First-principles data

SevenNet-l3i5 (machine-learned potential) gives Cu3Au-type PtCu3 ((111)-plane biaxial strain: +1.5%) a volume per atom of 13.1 A^3/atom.